r2SCAN predicts that GdGe2ScV2 (I4mm) has a modulus of elasticity in shear of 55 GPa and an E-modulus of 136 GPa.